| Formula | Symmetry | Method | Average distance from the S site to its first coordination shell [angstrom] |
|---|---|---|---|
| monoclinic S5TaV | C2/m | DFT-PBE | 2.405 |
| monoclinic Ge2S5Sb2 | Cm | DFT (r2SCAN) | 2.796 |